We ran r2SCAN meta-GGA on IrPdSi in Pnma and found that its shear modulus is 56.8 GPa, its Young's modulus is 157 GPa, its Poisson ratio is 0.38, its density is 12.8 g/cm³, its hydrostatic bulk modulus is 208 GPa and its universal anisotropy index is 0.61. We ran r2SCAN meta-GGA on MgBaF4 in Cmc2_1 and found that its shear modulus is 34.0 GPa, its Young's modulus is 86.0 GPa, its Poisson ratio is 0.26, its density is 4.54 g/cm³, its hydrostatic bulk modulus is 57.3 GPa and its universal anisotropy index is 0.69. When it is measured, the shear modulus is 33.18 GPa (orthorhombic, 293 K, Hill average of single-crystal constants, ultrasonic pulse), the Poisson's ratio is 0.269 (orthorhombic, 293 K, Hill average of single-crystal constants, ultrasonic pulse), the density is 4.539 g/cm³ (orthorhombic, 293 K, X-ray density) and the bulk modulus is 60.65 GPa (orthorhombic, 293 K, adiabatic, Hill average of single-crystal constants, ultrasonic pulse). We ran r2SCAN meta-GGA on Ti2Rh2Sn in P4/mbm and found that its shear modulus is 61.3 GPa, its Young's modulus is 164 GPa, its Poisson ratio is 0.34, its density is 8.56 g/cm³, its hydrostatic bulk modulus is 171 GPa and its universal anisotropy index is 0.38. When PtTe2 in Cmcm is calculated with r2SCAN+rVV10, the shear modulus is 39.1 GPa, the Young's modulus is 98.6 GPa, the Poisson ratio is 0.26, the density is 10.1 g/cm³, the hydrostatic bulk modulus is 63.0 GPa and the universal anisotropy index is 1.5. Experimentally, PtTe2 (moncheite, P-3m1) has a density of 10.16 g/cm³. We ran r2SCAN meta-GGA on ZnMg2 in P-62m and found that its shear modulus is 32.5 GPa, its Young's modulus is 80.4 GPa, its Poisson ratio is 0.24, its density is 3.31 g/cm³, its hydrostatic bulk modulus is 50.1 GPa and its universal anisotropy index is 0.23. When Ti4GaS8 in F-43m is calculated with r2SCAN meta-GGA, the shear modulus is 38.5 GPa, the Young's modulus is 97.6 GPa, the Poisson ratio is 0.27, the density is 3.44 g/cm³, the hydrostatic bulk modulus is 69.8 GPa and the universal anisotropy index is 0.11. We ran r2SCAN+rVV10 on Mg2TeSe in Cm and found that its shear modulus is 15.0 GPa, its Young's modulus is 40.5 GPa, its Poisson ratio is 0.35, its density is 3.59 g/cm³, its hydrostatic bulk modulus is 44.1 GPa and its universal anisotropy index is 1.2. We ran r2SCAN meta-GGA on Ti5Se8 in C2/m and found that its shear modulus is 42.7 GPa, its Young's modulus is 104 GPa, its Poisson ratio is 0.21, its density is 5.31 g/cm³, its hydrostatic bulk modulus is 59.8 GPa and its universal anisotropy index is 0.15. We ran r2SCAN+U on VTa2Ba3O9 in P-3m1 and found that its shear modulus is 96.9 GPa, its Young's modulus is 239 GPa, its Poisson ratio is 0.23, its density is 7.82 g/cm³, its hydrostatic bulk modulus is 149 GPa and its universal anisotropy index is 0.00. When Sn2Ca5Te2 in Cmce is calculated with r2SCAN+rVV10, the shear modulus is 28.3 GPa, the Young's modulus is 69.3 GPa, the Poisson ratio is 0.23, the density is 4.22 g/cm³, the hydrostatic bulk modulus is 42.0 GPa and the universal anisotropy index is 0.11. We ran r2SCAN meta-GGA on Os4Tb3Ge13 in Pm-3n and found that its shear modulus is 71.7 GPa, its Young's modulus is 181 GPa, its Poisson ratio is 0.26, its density is 9.84 g/cm³, its hydrostatic bulk modulus is 128 GPa and its universal anisotropy index is 0.04. When In6AgSc5 in Immm is calculated with r2SCAN meta-GGA, the shear modulus is 37.6 GPa, the Young's modulus is 95.9 GPa, the Poisson ratio is 0.28, the density is 6.43 g/cm³, the hydrostatic bulk modulus is 71.2 GPa and the universal anisotropy index is 0.36. We ran r2SCAN meta-GGA on MgRuNbO6 in P42nm and found that its shear modulus is 87.3 GPa, its Young's modulus is 227 GPa, its Poisson ratio is 0.30, its density is 5.24 g/cm³, its hydrostatic bulk modulus is 186 GPa and its universal anisotropy index is 1.8. We ran r2SCAN meta-GGA on Cu4SiP8 in I41/a and found that its shear modulus is 60.6 GPa, its Young's modulus is 150 GPa, its Poisson ratio is 0.24, its density is 4.16 g/cm³, its hydrostatic bulk modulus is 95.6 GPa and its universal anisotropy index is 0.46. We ran r2SCAN+U on La3MnGa5O14 in P321 and found that its shear modulus is 50.7 GPa, its Young's modulus is 136 GPa, its Poisson ratio is 0.34, its density is 5.83 g/cm³, its hydrostatic bulk modulus is 145 GPa and its universal anisotropy index is 0.53. We ran r2SCAN meta-GGA on NaAlS2O8 in C2/m and found that its shear modulus is 37.7 GPa, its Young's modulus is 90.8 GPa, its Poisson ratio is 0.20, its density is 2.88 g/cm³, its hydrostatic bulk modulus is 37.3 GPa and its universal anisotropy index is 2.6. In experiments on it, the density is 2.85 g/cm³ (monoclinic). When C4H3Cl4O4Rb in P-1 is calculated with r2SCAN+rVV10, the shear modulus is 6.9 GPa, the Young's modulus is 17.8 GPa, the Poisson ratio is 0.28, the density is 2.34 g/cm³, the hydrostatic bulk modulus is 13.2 GPa and the universal anisotropy index is 0.76. When K2PbRh2O6 in C2/m is calculated with r2SCAN meta-GGA, the shear modulus is 44.0 GPa, the Young's modulus is 113 GPa, the Poisson ratio is 0.28, the density is 6.03 g/cm³, the hydrostatic bulk modulus is 80.9 GPa and the universal anisotropy index is 1.9. We ran r2SCAN meta-GGA on Al2MgCa2Si3O12 in P1 and found that its shear modulus is 82.3 GPa, its Young's modulus is 205 GPa, its Poisson ratio is 0.24, its density is 3.37 g/cm³, its hydrostatic bulk modulus is 131 GPa and its universal anisotropy index is 0.22. When C10H12CuN4O4 in P2_1/c is calculated with r2SCAN+rVV10, the shear modulus is 9.1 GPa, the Young's modulus is 23.3 GPa, the Poisson ratio is 0.28, the density is 1.82 g/cm³, the hydrostatic bulk modulus is 16.2 GPa and the universal anisotropy index is 4.4. When Ag3Hf in P4/nmm is calculated with r2SCAN meta-GGA, the shear modulus is 32.3 GPa, the Young's modulus is 87.6 GPa, the Poisson ratio is 0.36, the density is 11.2 g/cm³, the hydrostatic bulk modulus is 103 GPa and the universal anisotropy index is 2.4. When TiHf4Sc in C2 is calculated with r2SCAN meta-GGA, the shear modulus is 58.2 GPa, the Young's modulus is 146 GPa, the Poisson ratio is 0.26, the density is 10.3 g/cm³, the hydrostatic bulk modulus is 99.6 GPa and the universal anisotropy index is 0.00. When SnY6As3S2 in C2/m is calculated with r2SCAN meta-GGA, the shear modulus is 50.5 GPa, the Young's modulus is 125 GPa, the Poisson ratio is 0.23, the density is 5.31 g/cm³, the hydrostatic bulk modulus is 78.0 GPa and the universal anisotropy index is 0.68. We ran r2SCAN meta-GGA on IrNb2Zr in F-43m and found that its shear modulus is 74.6 GPa, its Young's modulus is 199 GPa, its Poisson ratio is 0.33, its density is 11.1 g/cm³, its hydrostatic bulk modulus is 198 GPa and its universal anisotropy index is 0.29. We ran r2SCAN meta-GGA on PtPd2Hf in P4/mmm and found that its shear modulus is 101 GPa, its Young's modulus is 261 GPa, its Poisson ratio is 0.30, its density is 15.3 g/cm³, its hydrostatic bulk modulus is 214 GPa and its universal anisotropy index is 0.22. We ran r2SCAN meta-GGA on Ga4Pt2SrBa in Amm2 and found that its shear modulus is 26.2 GPa, its Young's modulus is 69.1 GPa, its Poisson ratio is 0.32, its density is 8.13 g/cm³, its hydrostatic bulk modulus is 61.2 GPa and its universal anisotropy index is 1.1. When CoMn2Sb in Imm2 is calculated with r2SCAN meta-GGA, the shear modulus is 45.1 GPa, the Young's modulus is 114 GPa, the Poisson ratio is 0.26, the density is 7.96 g/cm³, the hydrostatic bulk modulus is 75.0 GPa and the universal anisotropy index is 0.88. When YNiSO7H3 in Pnma is calculated with r2SCAN+U, the shear modulus is 42.1 GPa, the Young's modulus is 108 GPa, the Poisson ratio is 0.28, the density is 3.76 g/cm³, the hydrostatic bulk modulus is 80.8 GPa and the universal anisotropy index is 0.09. When RhMg2Te in Cmcm is calculated with r2SCAN meta-GGA, the shear modulus is 39.7 GPa, the Young's modulus is 99.8 GPa, the Poisson ratio is 0.26, the density is 5.42 g/cm³, the hydrostatic bulk modulus is 68.6 GPa and the universal anisotropy index is 0.17. When Tl2SiSe3 in P-1 is calculated with r2SCAN+rVV10, the shear modulus is 9.0 GPa, the Young's modulus is 23.7 GPa, the Poisson ratio is 0.32, the density is 6.53 g/cm³, the hydrostatic bulk modulus is 21.1 GPa and the universal anisotropy index is 3.7. As measured, it has a density of 6.49 g/cm³ (triclinic, X-ray density). When BaVOF5 in Pbcm is calculated with r2SCAN meta-GGA, the shear modulus is 9.8 GPa, the Young's modulus is 26.7 GPa, the Poisson ratio is 0.37, the density is 4.15 g/cm³, the hydrostatic bulk modulus is 32.1 GPa and the universal anisotropy index is 4.5. When AlPd2Zr2Sb in I-42d is calculated with r2SCAN meta-GGA, the shear modulus is 59.9 GPa, the Young's modulus is 155 GPa, the Poisson ratio is 0.30, the density is 7.30 g/cm³, the hydrostatic bulk modulus is 128 GPa and the universal anisotropy index is 0.11.